First-principles data

formula; symmetry; case; method; remark; result
tetragonal YBiV2O8(100) surface; #119; 7.2 Å thick film; DFT-r2SCAN; -; ionization potential (IP) 7.49 eV
trigonal RbGeO6I(11-20) surface; #149; 7.6 Å thick film; DFT (LDA); doubtful: it includes the strain energy of another functional's geometry; specific surface energy 1.09 J/m²
Nb4VSi3; C2/c; neutral V vacancy, 32-atom cell; DFT-r2SCAN; -; DOS within ~0.4 eV of EF 0.597 states/eV per atom
hexagonal HfNiAl(10-10) surface; #189; 5.9 Å thick film; DFT-r2SCAN; -; "mean distance to the closest neighbouring atom 2.509 Å; distance between the top and bottom atomic planes of the slab 4.560 Å; shortest nearest-neighbor distance 2.386 Å"
cubic Nb6TeSe; #200; -; DFT-r2SCAN; -; formation energy from the elements -0.21 eV/atom
CuIn5; I4/mcm; (100) surface, 7.0 Å film; WC; -; DOS within ~0.2 eV of EF 0.552 states/eV per atom
tetragonal CdHgZn2Te4; #82; -; PET-OMat-S (machine-learned potential); -; "arithmetic mean of the Voigt and Reuss shear moduli 17.44 GPa; VRH Young's modulus 45.34 GPa; ω_max(Γ) of the simulation cell 166.9 cm-1; energy of mixing ΔE_mix (reference states: HgZnTe2 and CdZnTe2, both in space group I-42d) 0.615 meV atom⁻¹; Hill-averaged Poisson ratio 0.300; polycrystalline longitudinal elastic wave velocity vl 3.182 km/s"
orthorhombic Ag2ZnSnS2Te2; #42; -; N12; -; "calculated largest energy gap near the Fermi level 0.249 eV; calculated highest occupied to lowest unoccupied eigenvalue gap 0.000 eV"
orthorhombic Au3Sb2; #72; Sn dopant on a Sb site, 1 out of 12; PET-MAD-S 1.6 (machine-learned potential); -; substitution energy -0.24 eV
monoclinic Ag2Ga4As2Se3S; #5; -; WC; -; atomic volume 23.8 A^3/atom
W4B3; -; film with its surfaces parallel to the (010) planes, ~8 Å thick, outermost W replaced by Cr; DFT-HSE06; doubtful: the result may owe much to the strain of another method's geometry; electron work function 4.79 eV
trigonal Pb3Hf2SnO9; #156; P dopant on an O site (site 2 of 3), 1 out of 18; DFT-r2SCAN; -; "unit-cell parameter c 7.269 Å; average bond length at the dopant site (2 nearest neighbors) 2.598 Å; lattice volume change on a per-atom basis 2.951 %"
AsP3; -; Pb dopant on an As site in a sheet, 1 out of 12; DFT-HSE06; doubtful; conduction band minimum below the vacuum level 5.16 eV
orthorhombic Ag4Cu(100) surface; #63; 5.9 Å thick film; HSEsol; -; DOS within ~0.2 eV of EF 0.279 states/eV per atom
monoclinic Ag3In; #12; -; PBEsol+D3(BJ); -; DOS within ~0.4 eV of EF 0.311 states/eV per atom
orthorhombic Ti5Pt5Ge3Si2; #44; neutral Pt-on-Si antisite, 30-atom simulation cell; optB88-vdW; doubtful: the moment doesn't fit the electron count, so bands are partly filled on this k-mesh; "total spin moment ms of the cell 0.759 μB; largest single-site spin moment (m_max) 0.103 μB"
cubic Li2CaGe; #225; -; DFT (LDA); -; atomic volume 16.8 A^3/atom
orthorhombic Ti2Ga(001) surface; #63; 11.3 Å thick film; DFT-r2SCAN; -; electron work function 4.33 eV
cubic Ti3Ir; #225; -; DFT-PBEsol; -; formation energy from the elements -0.54 eV/atom
tetragonal Zn2GeSiN4; #121; P dopant on a N site, 1 out of 16; DFT-HSE06; -; "calculated largest energy gap near the Fermi level 1.768 eV; calculated highest occupied to lowest unoccupied eigenvalue gap 1.768 eV"
TiCoPtAl; I-4m2; -; DFT-r2SCAN; -; atomic volume 13.6 A^3/atom
tetragonal AgTaO3(100) surface; -; 11.0 Å thick film; r2SCAN+rVV10; doubtful: it includes the strain energy of another functional's geometry; specific surface energy 1.30 J/m²
tetragonal BaIrPdIn2(100) surface; #129; 7.0 Å thick film; DFT-r2SCAN; -; specific surface energy 0.86 J/m²
Mg2Ru2Sn; -; (100) film, about 10 Å thick (on the ordered crystal's own axes), with Cd for the outermost Mg; DFT-PBEsol; -; total magnetic moment per atom 0.06 Bohr magnetons per atom
In5Ga3As5Sb3; Cm; neutral As-on-Ga antisite (site 2 of 3), 48-atom cell; DFT-HSE06; -; calculated highest occupied to lowest unoccupied eigenvalue gap 0.063 eV
BaCoF6; R-3m; -; DFT-PBEsol; "doubtful; without LO-TO splitting"; maximum zone-center phonon frequency (no LO-TO splitting) 606 cm-1
rhombohedral Ca5Y3S8; #166; neutral Y-site vacancy, 32-atom simulation cell; DFT (LDA); -; DOS within ~0.4 eV of EF 0.199 states/eV per atom
YCu4Al2; I4/mmm; -; DFT-r2SCAN; -; atomic volume 14.7 A^3/atom
monoclinic BaAgI3(001) surface; #12; 5.1 Å thick film; DFT-HSE06; -; "mean distance to the closest neighbouring atom 2.954 Å; distance between the top and bottom atomic planes of the slab 4.270 Å; shortest nearest-neighbor distance 2.854 Å"
trigonal Hf4SnS7Se3; #156; neutral Hf-site vacancy (site 3 of 4), 45-site supercell, all Δμ = 0 relative to the elemental phases; HSE06+D3(BJ); doubtful: it includes the strain energy of another functional's geometry; energy of formation 7.81 eV
ScAl2; Cmmm; neutral Al interstitial, 72-atom cell, Al-rich; DFT (LDA); doubtful: it includes the strain energy of another functional's geometry; energy of formation 2.09 eV
tetragonal K2OsO2Cl4; #139; Te dopant on a Cl site, 1 out of 16; PET-OMat-S (machine-learned potential); -; substitution energy 2.42 eV